Simulation summary

According to PBE+D3(BJ), NaSbTe₂ [R3̄m, #166] (remark: doubtful: it includes the strain energy of another functional's geometry) has an energy of formation of -0.45 eV/atom.
At the MACE-MPA-0 (machine-learned potential) level, AlIn₃S₆ [R3, #146] shows an energy of formation of -0.63 eV/atom.